Formula	Space group	Case	Theory	Remark	Result
ZB GaAs	-	As interstitial, charge-state-specific ground-state geometry	HSE06	-	change in formation energy at a hydrostatic volume change of -1.5% (charge 0) 180 meV; change in formation energy at -1% strain under uniaxial stress along [110] in the most favourable orientation (charge 0) 4 meV
monoclinic ZrO$_2$	-	Cu substituting for Zr, charge-state-specific ground-state geometry	HSE06	the supercell may bias an open shell's anisotropy; not checked against measurements	change in formation energy at a hydrostatic volume change of -1.5% (charge -2, Fermi level at the valence band top) 44 meV; change in formation energy at a hydrostatic volume change of +1.5% (charge -2, Fermi level at the valence band top) -35 meV; change in formation energy at -2% biaxial strain in the (001) plane (charge -2, Fermi level at the valence band top) 336 meV; change in formation energy at +2% biaxial strain in the (001) plane (charge -2, Fermi level at the valence band top) -218 meV; change in formation energy at -1% strain under uniaxial stress along [100] (charge -2, Fermi level at the valence band top) 59 meV; change in formation energy at +1% strain under uniaxial stress along [100] (charge -2, Fermi level at the valence band top) -65 meV
4H-SiC	P6$_3$mc, no. 186	N–O complex (N$_\text{C}$–O$_\text{i}$), charge-state-specific ground-state geometry	HSE06	not checked against measurements	change in formation energy at a hydrostatic volume change of -1.5% (charge +1, Fermi level at the valence band top) 150 meV; change in formation energy at a hydrostatic volume change of +1.5% (charge +1, Fermi level at the valence band top) -145 meV; change in formation energy at -2% biaxial strain in the (001) plane (charge +1, Fermi level at the valence band top) 663 meV; change in formation energy at +2% biaxial strain in the (001) plane (charge +1, Fermi level at the valence band top) -486 meV; change in formation energy at -1% strain under uniaxial stress along [100] in the most favourable orientation (charge +1, Fermi level at the valence band top) 38 meV; change in formation energy at +1% strain under uniaxial stress along [100] in the most favourable orientation (charge +1, Fermi level at the valence band top) -150 meV
monoclinic HfO2	P21/c	S on O's site, in its lowest form at each charge	HSE06	not checked against measurements	change in formation energy at a hydrostatic volume change of -1.5% (charge +2, Fermi level at the valence band top) 122 meV; change in formation energy at a hydrostatic volume change of +1.5% (charge +2, Fermi level at the valence band top) -152 meV; change in formation energy at -2% biaxial strain in the (001) plane (charge +2, Fermi level at the valence band top) 334 meV; change in formation energy at +2% biaxial strain in the (001) plane (charge +2, Fermi level at the valence band top) -408 meV; change in formation energy at -1% strain under uniaxial stress along [100] (charge +2, Fermi level at the valence band top) 3 meV; change in formation energy at +1% strain under uniaxial stress along [100] (charge +2, Fermi level at the valence band top) -8 meV
diamond cubic Si	Fd-3m	B on Si's site next to interstitial Si, in its lowest form at each charge	HSE06	-	change in formation energy at a hydrostatic volume change of -1.5% (charge +1, Fermi level at the valence band top) -31 meV; change in formation energy at a hydrostatic volume change of +1.5% (charge +1, Fermi level at the valence band top) 28 meV; change in formation energy at -2% biaxial strain in the (001) plane in the most favourable orientation (charge +1, Fermi level at the valence band top) 32 meV; change in formation energy at +2% biaxial strain in the (001) plane in the most favourable orientation (charge +1, Fermi level at the valence band top) 205 meV; change in formation energy at -1% strain under uniaxial stress along [110] in the most favourable orientation (charge +1, Fermi level at the valence band top) 50 meV; change in formation energy at +1% strain under uniaxial stress along [110] in the most favourable orientation (charge +1, Fermi level at the valence band top) 39 meV
fcc Ir	Fm-3m	Y on Ir's site	PBEsol	this method missed its lab check	change in formation energy at a hydrostatic volume change of -1.5% 271 meV; change in formation energy at a hydrostatic volume change of +1.5% -271 meV; change in formation energy at -2% biaxial strain in the (111) plane 534 meV; change in formation energy at +2% biaxial strain in the (111) plane -547 meV; change in formation energy at -1% strain under uniaxial stress along [100] 75 meV; change in formation energy at +1% strain under uniaxial stress along [100] -81 meV
beta-Ga2O3	C2/m	vacancy of O next to a vacancy of O, in its lowest form at each charge	HSE06	not checked against measurements	change in formation energy at a hydrostatic volume change of -1.5% (charge 0) -94 meV; change in formation energy at a hydrostatic volume change of +1.5% (charge 0) 71 meV; change in formation energy at -2% biaxial strain in the (001) plane (charge 0) -374 meV; change in formation energy at +2% biaxial strain in the (001) plane (charge 0) 291 meV; change in formation energy at -1% strain under uniaxial stress along [100] (charge 0) 78 meV; change in formation energy at +1% strain under uniaxial stress along [100] (charge 0) -91 meV
rutile SnO$_2$	-	Al–F complex (Al$_\text{Sn}$–F$_\text{O}$), charge-state-specific ground-state geometry	HSE06	the supercell may bias an open shell's anisotropy; not checked against measurements	change in formation energy at a hydrostatic volume change of -1.5% (charge +1, Fermi level at the valence band top) -120 meV; change in formation energy at a hydrostatic volume change of +1.5% (charge +1, Fermi level at the valence band top) 107 meV; change in formation energy at -2% biaxial strain in the (001) plane (charge +1, Fermi level at the valence band top) -180 meV; change in formation energy at +2% biaxial strain in the (001) plane (charge +1, Fermi level at the valence band top) 91 meV; change in formation energy at -1% strain under uniaxial stress along [100] (charge +1, Fermi level at the valence band top) -18 meV; change in formation energy at +1% strain under uniaxial stress along [100] (charge +1, Fermi level at the valence band top) 11 meV
cubic Y2O3	Ia-3	Zr on Y's site, in its lowest form at each charge	HSE06	not checked against measurements	change in formation energy at a hydrostatic volume change of -1.5% (charge -1, Fermi level at the valence band top) -3 meV; change in formation energy at a hydrostatic volume change of +1.5% (charge -1, Fermi level at the valence band top) -7 meV; change in formation energy at -2% biaxial strain in the (001) plane in the most favourable orientation (charge -1, Fermi level at the valence band top) -30 meV; change in formation energy at +2% biaxial strain in the (001) plane in the most favourable orientation (charge -1, Fermi level at the valence band top) -85 meV; change in formation energy at -1% strain under uniaxial stress along [110] in the most favourable orientation (charge -1, Fermi level at the valence band top) -43 meV; change in formation energy at +1% strain under uniaxial stress along [110] in the most favourable orientation (charge -1, Fermi level at the valence band top) -45 meV
CaF2	Fm-3m	La on Ca's site, in its lowest form at each charge	HSE06	the supercell may bias an open shell's anisotropy; not checked against measurements	change in formation energy at a hydrostatic volume change of -1.5% (charge 0) 103 meV; change in formation energy at a hydrostatic volume change of +1.5% (charge 0) -99 meV; change in formation energy at -2% biaxial strain in the (001) plane in the most favourable orientation (charge 0) 168 meV; change in formation energy at +2% biaxial strain in the (001) plane in the most favourable orientation (charge 0) -248 meV; change in formation energy at -1% strain under uniaxial stress along [110] in the most favourable orientation (charge 0) 23 meV; change in formation energy at +1% strain under uniaxial stress along [110] in the most favourable orientation (charge 0) -32 meV
diamond-cubic Ge	-	Mn at a substitutional site, charge-state-specific ground-state geometry	HSE06	-	change in formation energy at a hydrostatic volume change of -1.5% (charge -1, Fermi level at the valence band top) 44 meV; change in formation energy at a hydrostatic volume change of +1.5% (charge -1, Fermi level at the valence band top) -46 meV; change in formation energy at -2% biaxial strain in the (001) plane in the most favourable orientation (charge -1, Fermi level at the valence band top) -132 meV; change in formation energy at +2% biaxial strain in the (001) plane in the most favourable orientation (charge -1, Fermi level at the valence band top) -392 meV; change in formation energy at +1% strain under uniaxial stress along [110] in the most favourable orientation (charge -1, Fermi level at the valence band top) -92 meV
Ni	Fm$\bar{3}$m, no. 225	Ti at a substitutional site	RPBE	this method missed its lab check	change in formation energy at a hydrostatic volume change of -1.5% 63 meV; change in formation energy at a hydrostatic volume change of +1.5% -60 meV; change in formation energy at -2% biaxial strain in the (111) plane 123 meV; change in formation energy at +2% biaxial strain in the (111) plane -111 meV; change in formation energy at -1% strain under uniaxial stress along [100] 11 meV; change in formation energy at +1% strain under uniaxial stress along [100] -12 meV